## Mg6In2Ga (C2/m)
r2SCAN results
average volume of magnesium atoms by Bader partitioning: 9.9 Å³
average volume of indium atoms by Bader partitioning: 48.7 Å³
average volume of gallium atoms by Bader partitioning: 40.5 Å³